First-principles data

Compound  Space group  Method  Remark  Energy of mixing from Sc3Ir2Sn and Sc3Co2Sn in the P4/mmm structure [meV/atom]  Poisson's ratio (Hill average)  Longitudinal speed of sound in a polycrystal [km/s]  Transverse speed of sound in a polycrystal [km/s]  Elastic Debye temperature [K]
Sc3CoIrSn  I4/mmm  r²SCAN  doubtful: it relaxed to a cell whose proportions differ from the given one's by over 8%  -12.49  0.298  4.779  2.562  323.0